Simulation summary

Task: estimate the r2SCAN meta-GGA result for the (111) surface of Nd6Mg3O2N2Se6F2 (space group P-1).
Answer: surface energy 0.58 J/m2

Task: estimate the r2SCAN meta-GGA result for the (10-10) surface of ScZr2Ni2 (space group R-3) (no spin).
Answer: surface energy 1.64 J/m2

Task: estimate the r2SCAN meta-GGA result for the (11-20) surface of Al2Si2O7 (space group P-31m).
Answer: surface energy 1.65 J/m2

Task: estimate the r²SCAN+rVV10 result for the (100) surface of La3Pd3Bi4 (space group I-43d).
Answer: surface energy 1.04 J/m2